Simulation summary

As measured, KHF2 (α, I4/mcm) has a density of 2.37 g/cm³ (relative density). Within r2SCAN, KHF2 (Cmc21) is found to have a volumetric mass density of 2.41 g cm⁻³, a ΔE vs. competing phases of 12 meV per atom and a cohesive energy per atom of 3.65 eV/atom. When FeVO4 (phase not stated) is measured, the density is 3.65 g/cm³ (crystalline phase). FeVO₄ (I4₁md) was studied in r2SCAN+U, where its volumetric mass density equals 4.69 g cm⁻³ and its ΔE vs. competing phases equals 84 meV per atom. Cs₂KCoCl₆ (Fm3̄m) was studied in PBE, where its volumetric mass density equals 3.16 g cm⁻³, its ΔE vs. competing phases equals -1 meV per atom and its cohesive energy per atom equals 3.07 eV/atom. Within r2SCAN+rVV10, AgMnF₃ (Pnma) is found to have a volumetric mass density of 5.53 g cm⁻³, a ΔE vs. competing phases of 73 meV per atom and a cohesive energy per atom of 4.08 eV/atom. Within PBE, TiTaV₄ (F4̄3m) is found to have a volumetric mass density of 7.99 g cm⁻³, a cohesive energy per atom of 5.83 eV/atom and a Fermi-level density of states of 2.24 per eV per atom. CaLaAs (P4/nmm) was studied in r2SCAN+rVV10, where its volumetric mass density equals 5.11 g cm⁻³, its ΔE vs. competing phases equals 117 meV per atom, its cohesive energy per atom equals 4.27 eV/atom and its Fermi-level density of states equals 0.34 per eV per atom. Within r2SCAN+rVV10, Ba3P14 (P-3m1) is found to have a volumetric mass density of 3.06 g cm⁻³, a ΔE vs. competing phases of 90 meV per atom and a cohesive energy per atom of 3.85 eV/atom. Pt2CuAl (Fm-3m) was studied in r2SCAN, where its volumetric mass density equals 14.50 g cm⁻³, its cohesive energy per atom equals 5.42 eV/atom and its Fermi-level density of states equals 0.45 per eV per atom. Within r2SCAN, Rb₂PtS₂ (Immm) is found to have a volumetric mass density of 5.41 g cm⁻³, a ΔE vs. competing phases of -101 meV per atom and a cohesive energy per atom of 3.72 eV/atom. Within r2SCAN+U, Li₇Co₃O₁₀ (C2/m) is found to have a volumetric mass density of 4.01 g cm⁻³ and a ΔE vs. competing phases of 33 meV per atom. Within r2SCAN+U, KV₃O₅ (P1̄) is found to have a volumetric mass density of 4.27 g cm⁻³. KMgBr₃ (Pnma) was studied in PBE, where its volumetric mass density equals 3.35 g cm⁻³ and its cohesive energy per atom equals 2.91 eV/atom. Within r2SCAN, double perovskite Sr₂InTaO₆ is found to have a volumetric mass density of 7.01 g cm⁻³, a ΔE vs. competing phases of -43 meV per atom and a cohesive energy per atom of 6.08 eV/atom. Cs₂CuInCl₆ (P6₃mc) was studied in r2SCAN+rVV10, where its volumetric mass density equals 4.06 g cm⁻³, its ΔE vs. competing phases equals 14 meV per atom and its cohesive energy per atom equals 3.34 eV/atom. CaLu₄CoO₈ (Pmc2₁) was studied in r2SCAN+U, where its volumetric mass density equals 8.76 g cm⁻³ and its ΔE vs. competing phases equals 91 meV per atom. When Mg3BN3 (tetragonal, high-pressure phase) is measured, the density is 2.8 g/cm³ (calculated from lattice parameters). Mg3BN3 (R-3c) was studied in r2SCAN, where its volumetric mass density equals 2.89 g cm⁻³, its ΔE vs. competing phases equals 124 meV per atom and its cohesive energy per atom equals 4.60 eV/atom. ErBrCl2 (C2) was studied in vdW-DF3-opt2, where its volumetric mass density equals 4.52 g cm⁻³. Experimentally, Lu2CdS4 (Fd-3m) has a density of 5.91 g/cm³ (spinel, calculated from lattice parameters). Within PBE, Lu2CdS4 (Fd-3m) is found to have a volumetric mass density of 5.70 g cm⁻³, a ΔE vs. competing phases of -14 meV per atom and a cohesive energy per atom of 4.70 eV/atom. MgRhIn (Pmmm) was studied in PBE, where its volumetric mass density equals 6.44 g cm⁻³, its ΔE vs. competing phases equals -29 meV per atom, its cohesive energy per atom equals 3.60 eV/atom and its Fermi-level density of states equals 0.34 per eV per atom. V₂MoO₆ (P2₁/c) was studied in r2SCAN+U, where its volumetric mass density equals 5.20 g cm⁻³. Within r2SCAN, NiZnGe (Cmce) is found to have a volumetric mass density of 7.56 g cm⁻³, a ΔE vs. competing phases of 153 meV per atom, a cohesive energy per atom of 3.39 eV/atom and a Fermi-level density of states of 0.48 per eV per atom. Within r2SCAN, HfPdSi (Pnma) is found to have a volumetric mass density of 10.81 g cm⁻³, a ΔE vs. competing phases of -86 meV per atom, a cohesive energy per atom of 6.02 eV/atom and a Fermi-level density of states of 0.06 per eV per atom. Within r2SCAN, Mn₄FeCo₇Si₄ (Amm2) is found to have a volumetric mass density of 7.51 g cm⁻³, a ΔE vs. competing phases of 20 meV per atom, a cohesive energy per atom of 4.78 eV/atom and a Fermi-level density of states of 0.25 per eV per atom. Within r2SCAN+rVV10, TlCr₂SbO₆ (R3̄) is found to have a volumetric mass density of 5.65 g cm⁻³, a ΔE vs. competing phases of 68 meV per atom and a cohesive energy per atom of 4.86 eV/atom.